DFT results

Q: What does r2SCAN meta-GGA give for MoSi (Pnma, orthorhombic)?
A: The modulus of rigidity is 137 GPa, the Young's modulus E is 343 GPa, the Poisson's ratio ν is 0.25, the calculated density is 7.36 g/cm^3, the K is 229 GPa and the universal elastic anisotropy index is 0.20.

Q: What does r2SCAN meta-GGA give for Al9Si2O16(BO3) (Cm)?
A: The modulus of rigidity is 87.2 GPa, the Young's modulus E is 224 GPa, the Poisson's ratio ν is 0.28, the calculated density is 3.12 g/cm^3, the K is 168 GPa and the universal elastic anisotropy index is 0.29.